DFT results

RPBE//rev-vdW-DF2 predicts that the reaction Ru(cyclo[CH2CHCHCHCHCH])(CO)3* → Ru(CO)3* + cyclo[CH2CHCHCHCHCH]* on Ru(10-15) has a transition-state energy relative to the adsorbed reactant of 0.21 eV.
r²SCAN+rVV10//rev-vdW-DF2 gives breakdown of Mo(CH₃)I₃ already adsorbed on molybdenum (110) into MoI₃* and CH₃* (remark: the same calculation in rev-vdW-DF2 missed its lab check; DFT didn't follow the whole path; the saddle is mainly another motion than the bond's breaking; further bonds break past the saddle) a transition-state energy relative to the adsorbed reactant of 0.60 eV.
rev-vdW-DF2 predicts that the conversion of cyclo[CH₂CH₂CH₂CH₂CH₂CH]* to cyclo[CH₂CH₂CH₂CH₂CHCH]* + H* over Si-terminated t-MoSi₂(112) (t = tetragonal) (remark: this method missed its lab check) has a transition-state energy relative to the adsorbed reactant of 1.76 eV.
optB88-vdW//rev-vdW-DF2 gives the reaction CHOH* → CH* + OH* on Cu(111) (remark: the same calculation in rev-vdW-DF2 missed its lab check) a transition-state energy relative to the adsorbed reactant of 0.97 eV.
RPBE//rev-vdW-DF2 gives breakdown of CCHCHCCHC already adsorbed on rhodium (111) into CCHCHC* and CHC* a transition-state energy relative to the adsorbed reactant of 1.50 eV.
r²SCAN+rVV10//rev-vdW-DF2 gives the loss of one H atom from adsorbed CHCCHCC to the Al/Co-terminated CoAl(110) surface, leaving CCCHCC* and H* (remark: the same calculation in rev-vdW-DF2 missed its lab check; the slab's lower magnetic state isn't used) a transition-state energy relative to the adsorbed reactant of 1.13 eV.
optB88-vdW//rev-vdW-DF2 predicts that the Ti(CH₃)(NH₂)Cl₃* fragmentation step giving Ti(CH₃)Cl₃* + NH₂* on a TiN(100) slab with an N/Ti mixed termination (remark: the same calculation in rev-vdW-DF2 missed its lab check) has a transition-state energy relative to the adsorbed reactant of 1.15 eV.
RPBE//rev-vdW-DF2 predicts that the reaction Ti(N(CH3)2)2(Cp)* → Ti(N(CH3)2)(Cp)* + N(CH3)2* on Si-terminated C49-TiSi2(021) (axes a < c < b) (remark: the saddle has no imaginary mode on a rigid slab) has a transition-state energy relative to the adsorbed reactant of 0.04 eV.
rev-vdW-DF2 gives the reaction SiH2OC(CF3)(CHC(CF3)(O))* → hfac* + SiH2* on Ir(111) (hfac: hexafluoroacetylacetonate) (remark: this method missed its lab check; a pose with a barely broken bond is lower; further bonds break past the saddle) a transition-state energy relative to the adsorbed reactant of 0.63 eV.
r²SCAN+rVV10//rev-vdW-DF2 gives the surface reaction cyclo[C(CCH₃)CHCHCHCH](ads) → cyclo[C(CCH₃)CCHCHCH](ads) + H(ads) on NiAl(110) with mixed Al/Ni termination (remark: the same calculation in rev-vdW-DF2 missed its lab check) a transition-state energy relative to the adsorbed reactant of 0.52 eV.
RPBE//rev-vdW-DF2 predicts that the reaction SiClF* → SiF* + Cl* on Si-terminated TaSi2(10-12) (remark: the saddle is mainly another motion than the bond's breaking) has a transition-state energy relative to the adsorbed reactant of 0.32 eV.
RPBE//rev-vdW-DF2 predicts that the loss of one F atom from adsorbed CH₃F to the Ni/Si-terminated NiSi(111) surface, leaving CH₃* and F* (remark: a structure isn't fully relaxed) has a transition-state energy relative to the adsorbed reactant of 0.54 eV and a transition-state energy referenced to the vapour-phase reactant of 0.62 eV.